Task: estimate the r2SCAN ΔSCF on r2SCAN+rVV10 geometries result for a surface Ir atom (bonded to 9 Ir, and to Ta of the adsorbate; 0.1 Å above the adsorbate-free surface's top heavy atom) beside the adsorbed product of the step TaCl5 → TaCl4* + Cl* on bare Ir(111) surface (at a coverage of 0.98/nm²) (remark: its lab check passed, but had no case like this; the product may have lower forms).
Answer: iridium 4f7/2 electron binding energy below the Fermi level after calibration against a single experimental peak 60.69 eV, Ir 4f7/2 chemical shift referenced to the substrate's own Ir 4f7/2 line -0.12 eV, ΔBE_initial(Ir 4f7/2) vs. substrate peak -0.37 eV and final-state relaxation term in BE(Ir 4f7/2) − BE(substrate Ir 4f7/2) 0.25 eV